Simulation summary

Q: What does rev-vdW-DF2 give for MoCl(ads) → Mo(ads) + Cl(ads) on B-covered Mo(110) (23.2 B atoms/nm²) (1.12 nm² cell)?
A: The Mo-Cl distance in the transition state (breaking bond) is 2.73 Å, the magnitude of the transition state's imaginary frequency (rigid slab) is 59 cm-1, the net Bader charge on the adsorbate in the transition state is 0.41 e and the zero-point correction to the forward barrier is -0.01 eV.

Q: What does rev-vdW-DF2 give for the reaction MoO(HCl)NCl* → MoONCl* + HCl* on Mo/N-terminated β-Mo2N(001)?
A: The Mo-Cl distance in the transition state (breaking bond) is 3.85 Å, the magnitude of the transition state's imaginary frequency (rigid slab) is 56 cm-1, the net Bader charge on the adsorbate in the transition state is -1.26 e and the zero-point correction to the forward barrier is 0.00 eV.

Q: What does rev-vdW-DF2 give for MoOCl₄* + SiI₃* → MoOCl₃* + SiClI₃* on tetragonal MoSi₂(112) (Si termination) (remark: the surface itself rearranges; a much lower path may exist)?
A: The Mo-Cl distance in the transition state (breaking bond) is 2.49 Å, the Cl-Si distance in the transition state (forming bond) is 2.36 Å, the magnitude of the transition state's imaginary frequency (rigid slab) is 44 cm-1, the net Bader charge on the adsorbate in the transition state is -1.87 e and the zero-point correction to the forward barrier is -0.02 eV.

Q: What does rev-vdW-DF2 give for the reaction MoCl4* → MoCl3* + Cl* on Si-terminated Mo3Si(110) (remark: it probably has a faster way to split)?
A: The Mo-Cl distance in the transition state (breaking bond) is 2.88 Å, the magnitude of the transition state's imaginary frequency (rigid slab) is 43 cm-1, the net Bader charge on the adsorbate in the transition state is -1.46 e and the zero-point correction to the forward barrier is -0.01 eV.